{"formula": "oxygen-vacancy–sulfur complex near the interface of an amorphous Al2O3 film on amorphous InGaZnO4", "case": "0.6 Å into the amorphous Al2O3 from interface 1", "xc": "HISS", "remark": "one site in one model; shallow levels aren't counted; the passivant doesn't stay bonded at the defect; includes a wider rearrangement of the stack; a more oxidized form may be more stable; its depth differs with its charge", "stable charge state at the VBM of amorphous InGaZnO4 [e]": 6}
{"formula": "complex of one oxygen vacancy and added NH near the boundary between an amorphous SiO2 film and the underlying amorphous InGaZnO4 (atomistic model 2)", "case": "0.5 Å into the amorphous InGaZnO4 from interface 1", "xc": "TASK", "remark": "one site in one model; shallow levels aren't counted; the passivant doesn't stay bonded at the defect; includes a wider rearrangement of the stack; a more oxidized form may be more stable; a charge that is stable in HSE06 wasn't tried in r2SCAN", "stable charge state at the VBM of amorphous InGaZnO4 [e]": 6}
{"formula": "substitutional carbon (C_O) near the interface in an amorphous HfO2-on-InGaZnO4 stack, both layers amorphous", "case": "0.9 Å into the amorphous InGaZnO4 from interface 1", "xc": "HISS", "remark": "one site in one model; shallow levels aren't counted; includes a wider rearrangement of the stack; its depth differs with its charge", "stable charge state at the VBM of amorphous InGaZnO4 [e]": 6, "most stable charge state when EF lies at the CBM of a-InGaZnO4 [e]": 4}